{"compound": "a-InZnO (In:Zn = 1:2)", "system": "In atom (bonded to 6 O; 2.62 Å from the defect) at interstitial H (charge -1; as H on metal; nearest metals Zn at 1.5 Å, In at 2.2 Å, Zn at 2.5 Å, In at 2.6 Å and Zn at 2.8 Å)", "method": "LAK on r²SCAN geometries", "remark": "such values missed their lab check, which had only other elements; a learned potential made the glass; usually not the lowest form at this charge; includes a lasting rearrangement of the glass", "¹¹⁵In quadrupolar coupling constant C_Q [MHz]": -297}
{"compound": "non-crystalline In–Ga–Zn oxide with [In]:[Ga]:[Zn] = 2:1:1", "system": "In atom (bonded to 6 O; 3.86 Å from the defect) at an O vacancy holding two H (charge +2; as one H on metal and a hydroxyl; the missing O was bonded to 1 In, 1 Ga and 1 Zn; nearest metals Ga at 1.8 Å, Zn at 2.1 Å, In at 2.1 Å, Ga at 3.0 Å and Zn at 3.6 Å)", "method": "r²SCAN", "remark": "such values missed their lab check, which had only other elements; a learned potential made the glass; includes a lasting rearrangement of the glass", "¹¹⁵In quadrupolar coupling constant C_Q [MHz]": 224, "electric field gradient asymmetry parameter": 0.16}
{"compound": "amorphous In-Ga-Zn oxide (In:Ga:Zn = 5:1:6)", "system": "In atom (bonded to 6 O; 3.87 Å from the defect) at interstitial H (charge -1; as H on metal; nearest metals Zn at 1.7 Å, Zn at 1.8 Å, In at 2.6 Å, In at 2.9 Å and Ga at 3.0 Å)", "method": "LAK on r²SCAN geometries", "remark": "such values missed their lab check, which had only other elements; a learned potential made the glass; usually not the lowest form at this charge", "¹¹⁵In quadrupolar coupling constant C_Q [MHz]": -212}
{"compound": "non-crystalline In–Ga–Zn oxide with [In]:[Ga]:[Zn] = 2:3:1", "system": "In atom (bonded to 5 O; 3.67 Å from the defect) at an O vacancy (charge +2; the missing O was bonded to 1 In and 2 Ga; nearest metals In at 2.2 Å, Ga at 2.2 Å, Ga at 2.3 Å, In at 3.4 Å and Zn at 3.4 Å)", "method": "r²SCAN", "remark": "such values missed their lab check, which had only other elements; a learned potential made the glass", "¹¹⁵In quadrupolar coupling constant C_Q [MHz]": 164, "electric field gradient asymmetry parameter": 0.56}
{"compound": "amorphous InGaZnO₄ cooled from the melt at 270 K/ps", "system": "In atom (bonded to 5 O at 2.09 to 2.17 Å), sample 5, generated by quenching, no defect introduced", "method": "HSE06 on r²SCAN geometries", "remark": "such values missed their lab check, which had only other elements; a learned potential made the glass", "¹¹⁵In quadrupolar coupling constant C_Q [MHz]": 250}
{"compound": "a-InGaO (In:Ga = 3:1)", "system": "In atom (bonded to 5 O; to 6 O without the defect; 2.45 Å from the defect) at an O vacancy (charge 0; the missing O was bonded to 3 In and 1 Ga; nearest metals Ga at 1.6 Å, In at 1.9 Å, In at 2.4 Å, In at 2.5 Å and In at 3.7 Å)", "method": "LAK on r²SCAN geometries", "remark": "such values missed their lab check, which had only other elements; a learned potential made the glass", "¹¹⁵In quadrupolar coupling constant C_Q [MHz]": 293}
{"compound": "a-InZnO (In:Zn = 1:3)", "system": "In atom (bonded to 6 O; 3.86 Å from the defect) at an O vacancy holding one H (charge +1; as H on metal; the missing O was bonded to 2 In and 2 Zn; nearest metals Zn at 1.8 Å, Zn at 2.3 Å, In at 2.5 Å, In at 2.6 Å and Zn at 2.8 Å)", "method": "HSE06 on r²SCAN geometries", "remark": "such values missed their lab check, which had only other elements; a learned potential made the glass", "¹¹⁵In quadrupolar coupling constant C_Q [MHz]": 85}
{"compound": "non-crystalline In–Ga–Zn oxide with [In]:[Ga]:[Zn] = 3:1:2", "system": "In atom (bonded to 5 O; 2.83 Å from the defect) at interstitial H (charge -1; as H on metal; nearest metals Zn at 1.7 Å, In at 1.9 Å, In at 2.8 Å, Zn at 3.0 Å and Zn at 3.2 Å)", "method": "HSE06 on r²SCAN geometries", "remark": "such values missed their lab check, which had only other elements; a learned potential made the glass; usually not the lowest form at this charge; includes a lasting rearrangement of the glass; the sign means little, as η is near 1", "¹¹⁵In quadrupolar coupling constant C_Q [MHz]": 132}
{"compound": "amorphous In-Ga-Zn oxide (In:Ga:Zn = 4:2:3)", "system": "In atom (bonded to 5 O at 2.01 to 2.23 Å), defect-free, quenched sample 4", "method": "HSE06 on r²SCAN geometries", "remark": "such values missed their lab check, which had only other elements; a learned potential made the glass", "¹¹⁵In quadrupolar coupling constant C_Q [MHz]": -243}
{"compound": "amorphous In-Ga-Zn oxide (In:Ga:Zn = 10:1:1)", "system": "In atom (bonded to 6 O at 2.13 to 2.30 Å), defect-free, quenched sample 3", "method": "r²SCAN", "remark": "such values missed their lab check, which had only other elements; a learned potential made the glass", "¹¹⁵In quadrupolar coupling constant C_Q [MHz]": 163, "electric field gradient asymmetry parameter": 0.54}
{"compound": "amorphous In-Zn oxide (In:Zn = 2:1)", "system": "In atom (bonded to 6 O; 3.68 Å from the defect) at an O vacancy (charge +2; the missing O was bonded to 3 In; nearest metals In at 2.2 Å, In at 2.4 Å, In at 2.6 Å, In at 3.2 Å and Zn at 3.3 Å)", "method": "LAK on r²SCAN geometries", "remark": "such values missed their lab check, which had only other elements; a learned potential made the glass", "¹¹⁵In quadrupolar coupling constant C_Q [MHz]": -177}
{"compound": "a-InGaO (In:Ga = 1:1)", "system": "In atom (bonded to 6 O; 3.39 Å from the defect) at interstitial H (charge -1; as a hydroxyl; nearest metals Ga at 2.4 Å, In at 2.6 Å, Ga at 2.9 Å, Ga at 3.0 Å and Ga at 3.1 Å)", "method": "LAK on r²SCAN geometries", "remark": "such values missed their lab check, which had only other elements; a learned potential made the glass; metals trap two of the electrons, and in HSE06 such forms are almost never as stable as charge +1; includes a lasting rearrangement of the glass", "¹¹⁵In quadrupolar coupling constant C_Q [MHz]": -183}
{"compound": "non-crystalline In–Ga–Zn oxide with [In]:[Ga]:[Zn] = 1:3:2", "system": "In atom (with a share of the trapped electrons; neighbours O at 2.20, 2.27 and 2.35 Å; nearest metal Zn at 2.88 Å; 3.05 Å from the defect) at interstitial H (charge -1; as a hydroxyl; nearest metals Ga at 2.4 Å, Zn at 2.5 Å, In at 3.1 Å, Ga at 3.4 Å and Zn at 3.7 Å)", "method": "LAK on r²SCAN geometries", "remark": "such values missed their lab check, which had only other elements; a learned potential made the glass; it may ionize in a larger cell; metals trap two of the electrons, and in HSE06 such forms are almost never as stable as charge +1", "¹¹⁵In quadrupolar coupling constant C_Q [MHz]": 313, "electric field gradient asymmetry parameter": 0.56}
{"compound": "amorphous In-Zn oxide (In:Zn = 5:1)", "system": "In atom (bonded to 5 O and 1 H; to 5 O without the defect; 2.34 Å from the defect) at an O vacancy holding two H (charge 0; as two H on metals; the missing O was bonded to 3 In; nearest metals In at 2.0 Å, In at 2.1 Å, In at 2.3 Å, In at 2.8 Å and In at 3.3 Å)", "method": "r²SCAN", "remark": "such values missed their lab check, which had only other elements; a learned potential made the glass", "¹¹⁵In quadrupolar coupling constant C_Q [MHz]": 238, "electric field gradient asymmetry parameter": 0.69}
{"compound": "amorphous In-Ga oxide (In:Ga = 1:2)", "system": "In atom (bonded to 5 O; 3.24 Å from the defect) at an O vacancy (charge +2; the missing O was bonded to 1 In and 2 Ga; nearest metals Ga at 1.7 Å, Ga at 1.9 Å, In at 2.2 Å, In at 3.2 Å and Ga at 3.5 Å)", "method": "HSE06 on r²SCAN geometries", "remark": "such values missed their lab check, which had only other elements; a learned potential made the glass", "¹¹⁵In quadrupolar coupling constant C_Q [MHz]": 300}
{"compound": "non-crystalline In–Ga–Zn oxide with [In]:[Ga]:[Zn] = 4:1:1", "system": "In atom (bonded to 4 O; to 5 O without the defect; 2.16 Å from the defect) at an O vacancy (charge +2; the missing O was bonded to 4 In; nearest metals In at 2.2 Å, In at 2.2 Å, In at 2.7 Å, In at 3.4 Å and In at 3.7 Å)", "method": "LAK on r²SCAN geometries", "remark": "such values missed their lab check, which had only other elements; a learned potential made the glass; includes a lasting rearrangement of the glass", "¹¹⁵In quadrupolar coupling constant C_Q [MHz]": 186}
{"compound": "amorphous In₂O₃", "system": "In atom (bonded to 5 O; 3.63 Å from the defect) at an O vacancy holding two H (charge 0; as two H on metals; the missing O was bonded to 4 In; nearest metals In at 2.0 Å, In at 2.2 Å, In at 2.3 Å, In at 2.6 Å and In at 3.7 Å)", "method": "LAK on r²SCAN geometries", "remark": "such values missed their lab check, which had only other elements; a learned potential made the glass", "¹¹⁵In quadrupolar coupling constant C_Q [MHz]": -139}
{"compound": "non-crystalline In–Ga–Zn oxide with [In]:[Ga]:[Zn] = 5:1:3", "system": "In atom (bonded to 4 O and 1 H; to 6 O without the defect; 1.74 Å from the defect) at interstitial H (charge -1; as H on metal; nearest metals Zn at 1.7 Å, In at 1.7 Å, Zn at 2.5 Å, In at 3.1 Å and In at 3.3 Å)", "method": "LAK on r²SCAN geometries", "remark": "such values missed their lab check, which had only other elements; a learned potential made the glass; usually not the lowest form at this charge; the sign means little, as η is near 1", "¹¹⁵In quadrupolar coupling constant C_Q [MHz]": 306}
{"compound": "non-crystalline In–Ga–Zn oxide with [In]:[Ga]:[Zn] = 2:1:2", "system": "In atom (bonded to 5 O; 3.47 Å from the defect) at an O vacancy (charge +2; the missing O was bonded to 2 In, 1 Ga and 1 Zn; nearest metals Zn at 2.0 Å, Ga at 2.4 Å, In at 2.4 Å, In at 2.4 Å and Zn at 3.2 Å)", "method": "HSE06 on r²SCAN geometries", "remark": "such values missed their lab check, which had only other elements; a learned potential made the glass; includes a lasting rearrangement of the glass", "¹¹⁵In quadrupolar coupling constant C_Q [MHz]": 417}
{"compound": "non-crystalline In–Ga–Zn oxide with [In]:[Ga]:[Zn] = 1:4:1", "system": "In atom (bonded to 5 O; 4.00 Å from the defect) at an O vacancy holding one H (charge +1; as H on metal; the missing O was bonded to 3 Ga; nearest metals Ga at 1.8 Å, Ga at 2.0 Å, Ga at 2.1 Å, Ga at 2.8 Å and Ga at 3.4 Å)", "method": "HSE06 on r²SCAN geometries", "remark": "such values missed their lab check, which had only other elements; a learned potential made the glass", "¹¹⁵In quadrupolar coupling constant C_Q [MHz]": -295}
{"compound": "amorphous In-Ga-Zn oxide (In:Ga:Zn = 3:1:1)", "system": "In atom (bonded to 6 O; to 5 O without the defect; 2.53 Å from the defect) at interstitial H (charge -1; as a hydroxyl; nearest metals Ga at 2.3 Å, In at 2.5 Å, In at 2.5 Å, In at 2.8 Å and Ga at 2.9 Å)", "method": "r²SCAN", "remark": "such values missed their lab check, which had only other elements; a learned potential made the glass; it may ionize in a larger cell; metals trap two of the electrons, and in HSE06 such forms are almost never as stable as charge +1; includes a lasting rearrangement of the glass", "¹¹⁵In quadrupolar coupling constant C_Q [MHz]": 104, "electric field gradient asymmetry parameter": 0.53}